Simulation summary

crystal; space group; case; functional; remark; result; observed
TiSi; Cmmm; (100) facet, 7.2 Å film; PBEsol; -; γ_surf 1.8 J/m²; -
Cd5MgS5Se; P31m; -; HSE06@PBE; -; theoretical Eg (direct) 2.230 eV; -
AlCuNi; Imm2; (100) facet, 4.1 Å film; PBE; -; γ_surf 1.9 J/m²; -
W2TaHf2C5; C2/m; -; PET-OMat-S (machine-learned potential); -; ΔEf -0.5 eV atom⁻¹; -
GaPtFeMn; F-43m; (110) facet, 8.5 Å film; PBE; -; γ_surf 1.6 J/m²; -
B20 NiSi; -; (001) facet, 4.5 Å film; PBE; -; density of states N(E) averaged over approximately EF ± 0.2 eV 0.322 states/eV per atom; -
HgTe; F-43m; -; PBEsol; -; "unit cell dimension a 6.510 Å; volumetric mass density 7.902 g/cm³; nearest-neighbor distance averaged over all atoms 2.819 Å; Hg–neighbour distance averaged over the 4 closest atoms 2.819 Å"; a = 6.429 Å (sphalerite, 298 K), density = 8.17 g/cm³
AgLi2P; P6_3/mmc; -; PET-OMat-S (machine-learned potential); -; second-order elastic constant C44 22.00 GPa; -
TiHfCSi; Pmc2_1; (010) facet, 14.4 Å film; LDA; -; density of states N(E) averaged over approximately EF ± 0.2 eV 0.447 states/eV per atom; -
MnO; R-3m; chlorine atom occupying an oxygen lattice site (Cl_O), 1 in 14; PBEsol; -; substitution energy E_sub 3.3 eV; -
Ti2NCl; P-3m1; (10-10) surface, 5.3 Å film; PBEsol; -; WF 3.4 eV; -
NbTa2C3; Immm; (001) facet, 14.3 Å film; PBE; -; "nearest-neighbor distance averaged over all atoms 2.190 Å; geometric slab thickness excluding atomic radii 12.72 Å; separation of the closest pair of atoms 2.095 Å"; -
ordered Sn0.25Si0.75O2; Cmmm; boron atom occupying a silicon lattice site (B_Si) (site 1 of 2), 1 in 6; LDA; -; "unit cell dimension a 6.013 Å; b-axis lattice constant 6.173 Å; c-axis lattice parameter 5.721 Å; average nearest-neighbor distance at the 6-coordinate dopant site 1.965 Å; relative variation of the volume per atom 1.629 %"; -
ordered Ge0.125Si0.875; P-43m; neutral germanium-site vacancy (V_Ge), 32-atom cell, Ge-rich; PBE; -; defect formation energy 3.6 eV; -
Hf3O; R-3c; -; LDA; -; density of states N(E) averaged over approximately EF ± 0.4 eV 0.486 states/eV per atom; -
NaLaHf2O6; Imm2; -; mBJ; doubtful; average electron effective mass 7.47 m0; -